Simulation summary

crystal	case	functional	remark	decadic logarithm of the unimolecular rate constant (s⁻¹) for reaction of the adsorbed complex at 300 °C	decadic logarithm of the unimolecular rate constant (s⁻¹) for reaction of the adsorbed complex at 400 °C
low-cristobalite SiO₂(101) carrying 4.9 single (Q³) SiOH groups per 100 Å²	reaction O-SiH2(SiH3)* + H2O → O-SiH2(OH)* + SiH4 (co-reactant's ligand exchange; following O-H* + Si3H8 → O-SiH2(SiH3)* + SiH4; the grafted Si is bonded to one O of the surface), simulation box cross-sectional area: 1.63 nm2	transition-state theory on rev-vdW-DF2//r2SCAN+rVV10	r2SCAN+rVV10 missed its lab check on barriers	-1.0	0.8